Simulation summary

| Formula | Symmetry | Theory | Remark | Highest optical phonon frequency at Γ [1/cm] |
|---|---|---|---|---|
| Co5 Ru3 | No. 25 | MACE-MPA-0 (machine-learned potential) | without LO-TO splitting | 236 |
| Ni2 Rh3 | No. 166 | SevenNet-l3i5 (machine-learned potential) | without LO-TO splitting | 309 |
| La1 O1 Sc1 Te2 | No. 129 | MACE-MPA-0 (machine-learned potential) | without LO-TO splitting | 442 |
| Nb8Ag | I4/mmm | GFN1-xTB (tight binding) | without LO-TO splitting | 207 |
| Au1 Fe4 Ta1 | No. 216 | EAM (force field) | without LO-TO splitting | 438 |
| Co1 Fe3 Ni1 Pd1 | No. 156 | PET-OMat-S (machine-learned potential) | without LO-TO splitting | 261 |
| Ga1 Ni1 O6 Si2 | No. 146 | CHGNet 0.3.0 (machine-learned potential) | without LO-TO splitting | 788 |
| I6 Na2 Rb1 Tl3 | No. 12 | PET-OMAD-S (machine-learned potential) | without LO-TO splitting | 114 |